DFT results

PET-OMat-S (machine-learned potential) predicts that ZnSiN₂ in R3m, rhombohedral (at 5 GPa) has an average volume per atom of 10.5 Å^3/atom. GGA-PBEsol predicts that GeSi₅C₆ in P3m1, trigonal (using the SnSi₅C₆ cell parameters) has a mean nearest-neighbour distance of 1.933 Å and an average distance from the Ge site to its 4 nearest neighbors of 1.983 Å. GGA-PBEsol predicts that MgZn₃O₄ in P3m1, trigonal ((0001) plane strained biaxially by -1.2%) has an a-axis length of 3.212 Å, a length of lattice vector c of 10.49 Å, a density ρ of 5.036 g/cm³, a mean nearest-neighbour distance of 1.965 Å, a minimum first-shell distance around Mg of 1.952 Å and a first-shell Mg bond distance (max.) of 1.977 Å. GGA-PBEsol gives LaLuO₃ in P3m1, trigonal ((0001) plane strained biaxially by -0.8%) an a-axis length of 3.699 Å, a length of lattice vector c of 5.909 Å, a density ρ of 8.581 g/cm³, a mean nearest-neighbour distance of 2.253 Å, a minimum first-shell distance around O of 2.127 Å and a first-shell O bond distance (max.) of 3.096 Å. GGA-PBE predicts that TaRuN2 in P3m1 (on the lattice of TaNbN2) has a mean nearest-neighbour distance of 2.020 Å and an average distance from the Ru site to its 4 nearest neighbors of 2.027 Å. GGA-PBE gives CdZnSe₂ in P3m1, trigonal an arithmetic mean of the Voigt and Reuss shear moduli of 18.82 GPa, a Hill-averaged Young's modulus of 50.04 GPa, a C11 of 72.92 GPa, a C12 of 37.82 GPa and a C13 of 31.90 GPa. DFT-LDA gives Hf₂Si₄C₅ in R3̄m, rhombohedral (using the Ta₂Si₄C₅ cell parameters) an electronic density of states near the Fermi level (within about 0.4 eV) of 0.194 states/eV per atom. MACE-MPA-0 (machine-learned potential) gives TiNbWC₃ in P3m1, trigonal a lowest optical phonon frequency at Γ (imaginary shown as negative) of 65.40 cm-1.